Calculations on an isolated sheet of gallium sulfide (GaS) (at the lattice parameters of GaSe) with PBEsol yield an E_vac − E_CBM of 4.54 eV.
With PBE, we obtain for an isolated sheet of WSTe (remark: doubtful) an E_vac − E_CBM of 3.06 eV.
With HSE06@PBE, we obtain for an isolated sheet of lead oxide (PbO) an E_vac − E_CBM of 2.18 eV.
With HSE06, we obtain for a sheet of Sn2SSe (remark: doubtful: the k-points may have missed a band edge, or a crossing of bands) an E_vac − E_CBM of 2.93 eV.